## PdAu5Cu8 [Cmmm]
SevenNet-0 (machine-learned potential) results
remark: doubtful: the cell and its end members may not have kept one structure
energy of mixing from Au3Cu4 and Pd3Cu4 in the I4/mmm structure: -24.39 meV/atom